First-principles data

* RbCrSn3O8 (Cm): PBE+U V/N 13.9 Å3/atom
* triclinic AsNbO4 (P-1): DFT (r2SCAN) ε(0) 19.0